Within PBEsol on HSE06 geometries, Sn at the La position in A-type lanthana (charge -2, spin 1/2, about C1 symmetry, nucleus: La with 7 O at 2.34 to 3.05 Å, 3.67 Å from the atom with the most spin) (remark: this charge is never the stable one; the isotropic part lacks core polarization) is found to have a ¹³⁹La Fermi contact hyperfine coupling of 29.7 MHz and a ¹³⁹La dipolar hyperfine term A$_{dip}$ (A∥ = A$_{iso}$ + 2A_dip) of 5.08 MHz.